Within DD-PBE0 on HSE06 geometries, Ge on Si's site next to interstitial N in diamond cubic Si (space group Fd-3m) (charge 0, spin 1/2, about Cs symmetry, nucleus: Si with 1 N at 1.76 Å, 2 Si at 2.33 Å and 1 Ge at 2.49 Å, 3.0 Å from the atom with the most spin) (remark: the isotropic part lacks core polarization) is found to have a ²⁹Si a_iso of -56.2 MHz and an anisotropic ²⁹Si hyperfine constant b (A∥ = a + 2b) of -1.43 MHz. Within PBEsol on HSE06 geometries, a vacancy of Si in alpha-quartz SiO2 (space group P3221) (charge -1, spin 1/2, about C1 symmetry, nucleus: Si with 4 O at 1.61 to 1.64 Å, 1.64 Å from the atom with the most spin) (remark: this charge is never the stable one; the isotropic part lacks core polarization) is found to have a ²⁹Si a_iso of 34.7 MHz and an anisotropic ²⁹Si hyperfine constant b (A∥ = a + 2b) of -1.02 MHz. Within PBEsol on HSE06 geometries, a carbon–silicon divacancy in 4H-silicon carbide (space group P6₃mc) (4H polytype, charge 0, spin 1, on the hexagonal site of Si and the quasi-cubic site of C, about Cs symmetry, nucleus: Si with 4 C at 1.83 to 1.90 Å, 1.83 Å from the atom with the most spin) (remark: the ground state is unsure; the isotropic part lacks core polarization) is found to have a ²⁹Si a_iso of 7.77 MHz and an anisotropic ²⁹Si hyperfine constant b (A∥ = a + 2b) of -0.41 MHz. Within DD-PBE0 on HSE06 geometries, interstitial C in beta-Si3N4 (space group P63/m) (charge +1, spin 1/2, about C1 symmetry, nucleus: Si with 4 N at 1.71 to 1.89 Å, 2.74 Å from the atom with the most spin) (remark: the isotropic part lacks core polarization) is found to have a ²⁹Si a_iso of -52.2 MHz and an anisotropic ²⁹Si hyperfine constant b (A∥ = a + 2b) of -2.74 MHz.